Simulation summary

DFT-PBE run on trigonal AlGaCu2O4(11-20) (No. 164), slab thickness = 7.4 Å finished: E_vac − E_CBM = 3.9 eV
DFT-r2SCAN run on rhombohedral Fe7Ta6 (No. 166) (remark: doubtful) finished: enthalpy of formation = -0.1 eV atom⁻¹